Calculated properties

We ran r2SCAN+rVV10 on melt-quenched amorphous Zr–Nb–O (20.5 at.% Zr, 11 at.% Nb and 68.5 at.% O) (remark: a learned potential made the glass) and found that its mass density is 5.040 g/cm^3, its Young modulus is 114 GPa, its average cation CN is 6.17, its average bond length d_avg is 2.075 Å and its energy of formation is -3.34 eV atom⁻¹.
When melt-quenched amorphous Sn–Si–In–Zr–O (17.9 at.% Sn, 7.9 at.% Si, 6.5 at.% In, 2.1 at.% Zr and 65.6 at.% O) is calculated with r2SCAN meta-GGA (remark: a learned potential made the glass), the static dielectric constant ε_0 is 13.1.
We ran r2SCAN meta-GGA on melt-quenched amorphous Si–Ca–O (31.3 at.% Si, 3.1 at.% Ca and 65.6 at.% O) (remark: a learned potential made the glass) and found that its static dielectric constant ε_0 is 4.71.
We ran r2SCAN meta-GGA on melt-quenched amorphous In–Zn–O (35.4 at.% In, 5.8 at.% Zn and 58.8 at.% O) (remark: a learned potential made the glass) and found that its static dielectric constant ε_0 is 16.6.
We ran r2SCAN with HSE06's shift on melt-quenched amorphous GeTeSe (atomic ratio Ge:Te:Se = 26:14:60) (remark: a learned potential made the glass) and found that its RI at 1550 nm is 2.690.
We ran r2SCAN meta-GGA on melt-quenched amorphous Al–Sr–Si–Ba–O–N (20 at.% Al, 12 at.% Sr, 10.2 at.% Si, 2.2 at.% Ba, 37.8 at.% O and 17.8 at.% N) (remark: a learned potential made the glass) and found that its static dielectric constant ε_0 is 10.7.
We ran r2SCAN meta-GGA on melt-quenched amorphous Ba–Te–O (17.6 at.% Ba, 21.6 at.% Te and 60.8 at.% O) (remark: a learned potential made the glass) and found that its static dielectric constant ε_0 is 13.0.
When melt-quenched amorphous Si–B–Al–Ti–O (20 at.% Si, 6 at.% B, 4.9 at.% Al, 4.2 at.% Ti and 64.9 at.% O) is calculated with r2SCAN+rVV10 (remark: a learned potential made the glass), the mass density is 2.331 g/cm^3, the Young modulus is 60.9 GPa, the average cation CN is 3.90, the average bond length d_avg is 1.633 Å and the energy of formation is -2.94 eV atom⁻¹.
When melt-quenched amorphous SiAsSe (atomic ratio Si:As:Se = 20:37:43) is calculated with HSE06 hybrid DFT (remark: a learned potential made the glass), the theoretical E_g excluding tail states is 2.38 eV.
When melt-quenched amorphous Ti–Zr–Al–O (19 at.% Ti, 11.8 at.% Zr, 3 at.% Al and 66.2 at.% O) is calculated with r2SCAN with HSE06's shift (remark: a learned potential made the glass), the theoretical optical band gap E_g from the Tauc plot is 4.28 eV and the RI at 633 nm is 2.258.
We ran r2SCAN with HSE06's shift on melt-quenched amorphous Sn–Ga–O (24.3 at.% Sn, 10.9 at.% Ga and 64.9 at.% O) (remark: a learned potential made the glass) and found that its RI at 633 nm is 2.024.
We ran r2SCAN with HSE06's shift on amorphous Zr76Si24 oxide (remark: a learned potential made the glass) and found that its theoretical optical band gap E_g from the Tauc plot is 5.37 eV and its RI at 633 nm is 2.009.